the gas-phase ion-pair dissociation e⁻ + V(O)H$_{2}$ → VH$_{2}$⁺ (rearranged) + O⁻ + e⁻ was studied in CCSD(T)//ωB97X-D3(BJ) (remark: not checked against measurements; some of this molecule's thresholds have a large triples correction), where its thermochemical threshold at 0 K equals 12.15 eV.

The reaction Hf(MeCp)2Me(OMe) → Hf(MeCp)2(OMe)* + Me* (Hf(MeCp)2Me(OMe) = methoxo(methyl)bis(methylcyclopentadienyl)hafnium) on amorphous HfO2 with 6.7 OH per nm² (1.19 nm² cell) was studied in r2SCAN+rVV10 (remark: one patch of a glass that a learned potential made; other bonds change too), where its Hf–O separation at the saddle point for the bond that forms equals 2.25 Å, its C–Hf separation at the saddle point for the bond that forms equals 2.55 Å, its d$_{TS}$(Hf–C) of the bond cleaved in the reaction equals 2.71 Å and its lower limit of the transition-state imaginary frequency equals 271 cm⁻¹.